Computed values

With r2SCAN meta-GGA, we obtain for Fe6MnSi(021) (space group Cmmm) a surface energy of 2.5 J/m².

With r²SCAN+rVV10, we obtain for SnHgRb2Te4(110) (space group I-42m) a surface energy of 0.3 J/m².

With r2SCAN meta-GGA, we obtain for the (001) surface of Ca2Ir3Al9 (space group Cmcm) a surface energy of 1.4 J/m².

Calculations on RuLaCa2O6(001) (space group Pc) with r2SCAN meta-GGA (remark: may be polar) yield a surface energy of 1.2 J/m².

With r2SCAN meta-GGA, we obtain for Ni2Sc4C5(111) (space group Pmm2) (NSP calculation) a surface energy of 1.6 J/m².

With r2SCAN meta-GGA, we obtain for the (121) surface of MnGa2S4 (space group I-4) a surface energy of 0.6 J/m².

Calculations on the (100) surface of zinc-blende InSb (space group F-43m) with r2SCAN meta-GGA yield a surface energy of 0.6 J/m².

Calculations on the (010) surface of TaGa2 (space group Cmcm) with r2SCAN meta-GGA yield a surface energy of 1.6 J/m².

Calculations on Al8Mn4Tb(100) (space group I4/mmm) with r2SCAN meta-GGA yield a surface energy of 1.6 J/m².

With r²SCAN+U, we obtain for the (100) surface plane of mercury chromite (HgCr2O4) (space group Fd-3m) a surface energy of 1.3 J/m².

With r2SCAN meta-GGA, we obtain for InPt2(116) (space group I41/amd) a surface energy of 1.2 J/m².

Calculations on In2Rh6Si(311) (space group Fm-3m) with r2SCAN meta-GGA yield a surface energy of 1.5 J/m².

With r²SCAN+rVV10, we obtain for the (02-21) surface of SnH6S2Cl6 (space group P321) (remark: perhaps lowered by a distortion) a surface energy of 0.1 J/m².

With r²SCAN+U, we obtain for the (010) surface of LiCo(PO4)(OH) (space group P-1) (no spin) a surface energy of 1.1 J/m².

Calculations on Al2Zn3Te6(041) (space group C2) with r²SCAN+rVV10 yield a surface energy of 0.5 J/m².

With r2SCAN meta-GGA, we obtain for the (201) surface plane of niobium sesquioxide (Nb2O3) (space group C2/c) a surface energy of 1.7 J/m².

With r2SCAN meta-GGA, we obtain for Cd5Li2O5(001) (space group C2/m) a surface energy of 0.5 J/m².

With r²SCAN+rVV10, we obtain for GeAsTe3(10-1) (space group P21/m) a surface energy of 0.2 J/m².

Calculations on the (111) surface of ErCu2In (space group Fm-3m) with r2SCAN meta-GGA yield a surface energy of 1.4 J/m².

With r²SCAN+rVV10, we obtain for CrLaSe3(103) (space group Pnma) a surface energy of 0.9 J/m².

Calculations on the (010) surface of Ca2FeCrO5 (space group Pnma) with r²SCAN+U (remark: may be polar) yield a surface energy of 1.5 J/m².

With r²SCAN+rVV10, we obtain for Nb2Tl5S4Br9(121) (space group Immm) a surface energy of 0.3 J/m².

With r2SCAN meta-GGA, we obtain for the (110) surface of Dy2O2(CO3) (space group Cmcm) a surface energy of 0.7 J/m².

Calculations on hP12-tungsten diboride(10-12) with r2SCAN meta-GGA yield a surface energy of 2.4 J/m².

Calculations on CrGaO3(201) (space group C2/c) with r2SCAN meta-GGA yield a surface energy of 1.4 J/m².

Calculations on Pd4SrAs2(130) (space group Cmmm) with r2SCAN meta-GGA yield a surface energy of 0.9 J/m².

With r2SCAN meta-GGA, we obtain for NbUC2(10-14) (space group R-3m) a surface energy of 1.6 J/m².

With r²SCAN+rVV10, we obtain for Tl6TeS2(2-1-12) (space group P31m) a surface energy of 0.3 J/m².

With r²SCAN+rVV10, we obtain for the (211) surface of chalcopyrite ZnGeSb2 (space group I-42d) a surface energy of 0.7 J/m².

Calculations on the (021) surface of AgGe2As3 (space group Cc) with r2SCAN meta-GGA yield a surface energy of 0.5 J/m².

Calculations on the (401) surface of ThTa2O7 (space group C2/m) with r²SCAN+rVV10 yield a surface energy of 1.2 J/m².

Calculations on Al4SiC4(100) (space group Pnma) with r2SCAN meta-GGA (remark: may be polar) yield a surface energy of 2.1 J/m².